The reaction N-TiCl3* + N2H4 → N-TiCl2(NHNH2)* + HCl (co-reactant's ligand exchange; following N-H* + TiCl4 → N-TiCl3* + HCl; the grafted Ti is bonded to one N and two NH of the surface) on TiN(111) surface with every next-layer N site occupied by NH (surface cell area 0.93 nm²) was studied in r2SCAN+rVV10, where its Ti-N bond length of the newly formed bond in the product equals 1.92 angstrom and its H-N bond length of the newly formed bond in the product equals 1.02 angstrom.